ordered Bi4Te0.5Se2.5 in P2/m
functional: PBE+D3(BJ)
energy of mixing from Bi4Te3 and Bi4Se3 in the R-3m structure: 11.42 meV/atom